Calculated properties

r²SCAN predicts that an unsupported Ø 0.47 nm nanowire with [100] axial orientation, made of TiSi2 (No. 70) (crystal axes a, b, c in increasing length, each repeating unit containing 6 atoms as Ti2Si4) (remark: partly reconstructed from the ideal cut; magnetic here, unlike the bulk, perhaps spuriously) has an average bond length change upon relaxation from the ideal cut of -0.9 % and a max. NW cross-sectional width (nucleus to nucleus) of 4.0 Å.